Simulation summary

Within transition-state theory on optB88-vdW//r2SCAN+rVV10 (no better than guessing on published processes), the initial uptake of HfCl4 with no inhibitor on Si(110)–H (1 H per top Si) versus amorphous SiO2 with 4.1 OH per square nanometre (P_prec = 10 Pa) (remark: r2SCAN+rVV10 missed its lab check on sticking probabilities; first steps on ideal surfaces, not a film's selectivity; one patch of a glass that a learned potential made; the limits are for a further step that takes 1 s or no time; the slab has a lower form; this approach missed its lab check on selectivity) is found to have a lower limit of log10 of the uptake rate on H-terminated Si(110) over that on SiO2 (150 °C) of -24.9, a lower limit of log10 of the uptake rate on H-terminated Si(110) over that on SiO2 (250 °C) of -20.9, a lower limit of log10 of the uptake rate on H-terminated Si(110) over that on SiO2 (350 °C) of -18.2, a upper limit of log10 of the uptake rate on H-terminated Si(110) over that on SiO2 (150 °C) of -15.8, a upper limit of log10 of the uptake rate on H-terminated Si(110) over that on SiO2 (250 °C) of -13.6 and a upper limit of log10 of the uptake rate on H-terminated Si(110) over that on SiO2 (350 °C) of -12.0.